Relaxed structures from a DFT study of the aqueous equilibrium [NbO(C2H4NO2)(OH)2(H2O)] + C2H5NO2 ⇌ [NbO(C2H4NO2)(C2H5NO2)(OH)2] + H2O; ligand, in any protonation state: glycinate

They can include metastable forms and fragments. Learned potentials proposed many of the starting structures.

A dissolved species (4 C, 11 H, 2 N, 1 Nb and 7 O atoms, singlet), relaxed in B3LYP-D4 in a continuum of water:
25
pbc="F F F"
Nb -0.275 -1.408 -0.784
N 0.177 0.662 -1.722
C 1.409 0.671 -2.528
C 2.319 -0.471 -2.097
O 3.496 -0.525 -2.449
O 1.74 -1.377 -1.367
H -0.622 0.98 -2.276
H 0.261 1.314 -0.938
H 1.949 1.625 -2.461
H 1.156 0.498 -3.585
N -1.387 1.42 1.681
C -0.703 0.69 2.776
C 0.436 -0.193 2.262
O 0.581 -0.278 0.997
O 1.137 -0.768 3.108
H -2.196 1.942 2.037
H -0.758 2.096 1.229
H -0.317 1.412 3.507
H -1.444 0.051 3.276
O -0.909 -2.104 -2.242
O -0.066 -2.993 0.322
O -1.927 -0.52 -0.152
H -1.717 0.745 0.937
H 0.371 -2.941 1.187
H -2.714 -0.528 -0.718

A dissolved species (4 C, 13 H, 2 N, 1 Nb and 8 O atoms, singlet), relaxed in B3LYP-D4 in a continuum of water:
28
pbc="F F F"
Nb 0.53 -1.931 0.243
N 1.296 1.668 1.475
C 0.016 1.513 2.205
C -0.251 0.07 2.619
O -1.156 -0.15 3.428
O 0.495 -0.836 2.086
H 1.379 2.615 1.086
H 1.39 0.964 0.674
H 0.02 2.162 3.09
H -0.8 1.836 1.545
N -0.069 0.247 -2.554
C -1.24 1.007 -2.062
C -1.788 0.472 -0.737
O -2.777 1.063 -0.268
O -1.215 -0.529 -0.204
H -0.287 -0.75 -2.709
H 0.701 0.23 -1.828
H -2.035 0.976 -2.819
H -0.939 2.055 -1.922
O 1.532 -0.218 -0.433
O 0.233 -2.491 -1.629
O 1.926 -2.887 0.637
O -0.893 -3.066 1.009
H 2.477 -0.358 -0.593
H 0.867 -3.103 -2.031
H 0.29 0.643 -3.43
H 2.1 1.527 2.097
H -1.801 -2.729 1.025

A dissolved species (4 C, 11 H, 2 N, 1 Nb and 7 O atoms, singlet), relaxed in B3LYP-D4 in a continuum of water:
25
pbc="F F F"
Nb 0.116 0.31 0.013
N 0.91 0.059 2.186
C 2.061 -0.843 2.302
C 1.982 -1.86 1.179
O 1.171 -1.53 0.22
O 2.654 -2.891 1.18
H 1.125 0.98 2.577
H 0.12 -0.299 2.73
H 2.992 -0.271 2.166
H 2.111 -1.35 3.277
N -1.286 1.444 -1.45
C -1.103 1.101 -2.863
C -0.56 -0.314 -2.939
O -0.557 -0.96 -3.987
O -0.079 -0.76 -1.818
H -2.236 1.219 -1.143
H -1.167 2.446 -1.284
H -2.029 1.189 -3.449
H -0.35 1.768 -3.31
O -1.733 -1.14 0.44
O 1.447 1.333 -0.382
O -1.075 1.44 1.13
H -2.173 -1.104 1.304
H -1.653 -2.08 0.214
H -0.687 2.111 1.71

A dissolved species (4 C, 9 H, 2 N, 1 Nb and 6 O atoms, singlet), relaxed in B3LYP-D4 in a continuum of water:
22
pbc="F F F"
Nb 0.318 1.007 0.712
N 0.666 1.127 -1.536
C -0.572 1.147 -2.336
C -1.727 0.597 -1.511
O -1.467 0.501 -0.238
O -2.806 0.304 -2.015
H 1.242 1.951 -1.734
H 1.244 0.321 -1.795
H -0.469 0.575 -3.268
H -0.825 2.186 -2.598
N 0.589 -1.435 0.449
C -0.255 -2.103 1.447
C -0.527 -1.186 2.63
O -0.328 0.097 2.407
O -0.935 -1.609 3.703
H 1.573 -1.659 0.614
H 0.37 -1.777 -0.488
H 0.169 -3.048 1.815
H -1.237 -2.332 1.003
O 2.24 0.932 0.794
O -0.036 2.668 1.057
H 2.776 1.736 0.886

A dissolved species with 12 outer waters (4 C, 35 H, 2 N, 1 Nb and 19 O atoms, singlet), relaxed in B3LYP-D4 in a continuum of water:
61
pbc="F F F"
Nb -0.49 -1.151 -0.905
N 0.542 0.508 -2.177
C 1.672 -0.015 -2.956
C 2.239 -1.255 -2.287
O 3.348 -1.701 -2.615
O 1.489 -1.801 -1.389
H -0.151 0.933 -2.797
H 0.873 1.258 -1.553
H 2.472 0.727 -3.091
H 1.329 -0.323 -3.956
N -0.504 2.262 1.036
C 0.039 1.573 2.227
C 0.841 0.34 1.836
O 0.704 -0.091 0.657
O 1.583 -0.18 2.7
H -1.179 2.987 1.324
H 0.273 2.658 0.471
H 0.666 2.27 2.796
H -0.796 1.252 2.866
O -1.217 -1.867 -2.327
O -0.853 -2.466 0.439
O -1.79 0.247 -0.503
H -1.023 1.594 0.423
H -0.994 -2.281 1.408
H -2.614 0.363 -1.047
O -1.653 -1.918 2.95
H -1.062 -1.576 3.659
H -2.241 -1.167 2.705
O -3.176 0.189 1.907
H -2.619 0.171 1.096
H -4.072 -0.033 1.558
O -3.687 -1.715 -3.461
H -3.608 -1.51 -4.405
H -2.759 -1.834 -3.143
O -5.506 -0.371 0.511
H -5.122 -0.085 -0.351
H -6.258 0.222 0.661
O 0.139 -1.007 4.895
H 0.743 -0.604 4.231
H -0.191 -0.262 5.42
O -4.156 0.37 -1.805
H -4.072 -0.344 -2.492
H -4.403 1.176 -2.284
O 1.872 2.605 -0.472
H 2.267 3.376 -0.906
H 2.628 1.993 -0.27
O 4.957 -3.102 -0.773
H 4.583 -2.74 0.05
H 4.386 -2.699 -1.462
O 3.2 -1.691 1.018
H 2.673 -1.278 1.74
H 2.543 -1.842 0.313
O 3.944 0.899 0.02
H 4.439 0.732 -0.815
H 3.71 0.007 0.355
O 5.24 0.351 -2.401
H 6.117 -0.039 -2.262
H 4.659 -0.409 -2.624
O -3.046 2.955 2.296
H -3.759 3.356 1.778
H -3.171 1.981 2.186

A dissolved species with 12 outer waters (4 C, 35 H, 2 N, 1 Nb and 19 O atoms, singlet), relaxed in B3LYP-D4 in a continuum of water:
61
pbc="F F F"
Nb -0.209 -1.461 0.496
N -0.076 0.498 -0.689
C 1.159 0.606 -1.475
C 2.24 -0.243 -0.838
O 3.438 -0.094 -1.129
O 1.822 -1.133 -0.005
H -0.902 0.581 -1.299
H -0.124 1.295 -0.038
H 1.506 1.644 -1.574
H 0.997 0.205 -2.487
N -1.82 1.486 2.454
C -1.242 0.931 3.693
C -0.036 0.031 3.438
O 0.347 -0.112 2.219
O 0.512 -0.495 4.415
H -2.67 2.052 2.665
H -1.136 2.092 1.953
H -0.935 1.756 4.351
H -2.013 0.348 4.217
O -0.607 -2.421 -0.911
O 0.257 -2.899 1.74
O -2.014 -0.874 0.943
H -2.078 0.709 1.808
H 0.664 -2.707 2.6
H -2.708 -1.105 0.289
O -0.79 0.149 -4.565
H -0.066 0.788 -4.489
H -1.421 0.39 -3.843
O 0.061 2.987 0.95
H 1.055 3.022 1.015
H -0.205 3.8 0.495
O 4.172 2.584 -1.224
H 3.944 1.633 -1.331
H 3.786 3.021 -1.998
O -4.137 3.008 3.15
H -4.917 2.824 2.603
H -4.005 3.966 3.068
O 2.746 2.98 1.166
H 2.926 2.129 1.639
H 3.219 2.896 0.307
O -2.664 -3.434 -4.378
H -1.773 -3.085 -4.13
H -3.271 -2.983 -3.772
O 3.101 0.605 2.483
H 3.76 0.047 2.011
H 2.23 0.196 2.306
O -0.197 -2.408 -3.668
H -0.323 -1.477 -3.967
H -0.295 -2.38 -2.692
O -3.317 -1.768 -1.392
H -2.482 -2.278 -1.423
H -4.031 -2.401 -1.56
O -2.488 0.61 -2.471
H -2.928 -0.215 -2.162
H -3.18 1.286 -2.507
O 4.96 -0.896 1.029
H 4.523 -0.676 0.173
H 5.826 -0.462 0.99
O 0.707 -5.393 0.628
H 0.544 -5.245 -0.315
H 0.556 -4.512 1.041

A dissolved species with 12 outer waters (4 C, 35 H, 2 N, 1 Nb and 19 O atoms, singlet), relaxed in B3LYP-D4 in a continuum of water:
61
pbc="F F F"
Nb 1.279 0.268 0.017
N 1.776 0.113 2.273
C 2.647 -1.018 2.596
C 2.321 -2.135 1.627
O 1.688 -1.756 0.565
O 2.65 -3.307 1.845
H 2.167 1 2.604
H 0.866 -0.013 2.734
H 3.699 -0.732 2.436
H 2.537 -1.364 3.633
N 0.499 1.54 -1.738
C 0.817 0.983 -3.054
C 0.844 -0.527 -2.939
O 0.805 -1.266 -3.92
O 0.936 -0.963 -1.714
H -0.519 1.599 -1.621
H 0.851 2.499 -1.645
H 0.107 1.294 -3.834
H 1.824 1.309 -3.359
O -0.936 -0.395 0.413
O 2.91 0.738 -0.343
O 0.524 1.91 0.855
H -1.063 -0.528 1.389
H -1.321 -1.217 -0.009
H 1.118 2.388 1.477
O 2.478 3.088 2.438
H 2.919 3.381 1.6
H 2.263 3.899 2.921
O -0.935 -1.12 3.01
H -1.087 -2.066 2.745
H -1.655 -0.901 3.619
O -2.521 1.516 -0.865
H -2.036 0.863 -0.312
H -2.271 2.392 -0.502
O -1.173 3.795 0.101
H -1.47 4.297 0.874
H -0.566 3.082 0.456
O -2.079 -2.586 -0.557
H -1.4 -3.056 -1.091
H -2.853 -2.404 -1.147
O -1.445 -3.591 1.978
H -1.842 -3.262 1.141
H -0.667 -4.109 1.66
O -4.216 -1.981 -2.14
H -4.972 -2.574 -2.012
H -4.546 -1.081 -1.886
O 0.206 -3.643 -1.649
H 0.309 -4.003 -2.543
H 0.595 -2.737 -1.68
O 3.448 3.526 -0.087
H 2.662 3.924 -0.523
H 3.362 2.567 -0.268
O -4.98 0.563 -1.464
H -4.121 0.977 -1.189
H -5.539 0.592 -0.673
O 0.678 -4.955 0.78
H 0.537 -4.573 -0.114
H 1.452 -4.456 1.124
O 1.13 4.517 -1.281
H 1.048 5.229 -1.932
H 0.263 4.47 -0.815

A dissolved species with 12 outer waters (4 C, 35 H, 2 N, 1 Nb and 19 O atoms, singlet), relaxed in B3LYP-D4 in a continuum of water:
61
pbc="F F F"
Nb 0.837 0.398 0.091
N 1.638 0.413 2.256
C 3.003 -0.111 2.387
C 3.277 -1.064 1.242
O 2.481 -0.944 0.234
O 4.211 -1.876 1.274
H 1.603 1.39 2.566
H 0.987 -0.108 2.853
H 3.726 0.715 2.301
H 3.173 -0.611 3.351
N -0.653 1.308 -1.429
C -0.218 1.097 -2.813
C 0.42 -0.276 -2.868
O 0.466 -0.96 -3.895
O 0.915 -0.667 -1.736
H -1.578 0.879 -1.313
H -0.756 2.303 -1.22
H -1.041 1.178 -3.537
H 0.555 1.836 -3.077
O -0.127 -1.588 0.706
O 1.851 1.781 -0.236
O -0.692 1.11 1.165
H -1.012 -1.732 1.12
H 0.221 -2.45 0.364
H -0.796 0.754 2.079
O -3.407 0.534 0.769
H -3.487 0.316 -0.189
H -2.479 0.85 0.86
O 3.6 -3.901 -0.493
H 3.906 -3.188 0.119
H 4 -4.716 -0.154
O 0.889 -3.871 -0.36
H 1.882 -3.912 -0.381
H 0.602 -4.703 0.048
O -0.3 -3.543 -2.851
H 0.075 -2.738 -3.262
H 0.22 -3.677 -2.025
O -2.542 -1.746 1.912
H -3.03 -0.993 1.482
H -3.146 -2.503 1.936
O 2.093 3.48 2.153
H 1.148 3.728 2.085
H 2.262 3.052 1.294
O -0.635 3.792 1.463
H -0.759 2.811 1.367
H -1.461 4.142 1.826
O -2.571 -2.775 -1.509
H -2.279 -2.75 -0.584
H -1.766 -3.041 -2.022
O -3.249 -0.179 -1.883
H -3.975 -0.103 -2.519
H -3.032 -1.146 -1.827
O -1.002 -0.191 3.6
H -1.632 -0.838 3.21
H -1.494 0.265 4.299
O 0.703 4.317 -0.909
H 0.15 4.272 -0.096
H 1.251 3.51 -0.839
O -1.026 4.532 -3.046
H -0.41 4.393 -2.287
H -1.593 3.747 -3.051
